First-principles data

amorphous SiO2 with 4.1 OH per nm², reaction O-H* + Al(iBu)3 → O-Al(iBu)2* + isobutane (Al(iBu)3 = triisobutylaluminium), 1.45 nm² cell; ωB97M-V//r2SCAN+rVV10 (remark: not checked against measurements; one patch of a glass that a learned potential made; the reference surface relaxed to a lower form; the slab has a lower form); adsorbed-product state energy with respect to the isolated reactants: -2.97 eV; reaction energy from the separated reactants to the separated products: -2.64 eV; overall reaction energy, separated reactants to separated products (annealed surface): -2.76 eV; by-product desorption energy: 0.34 eV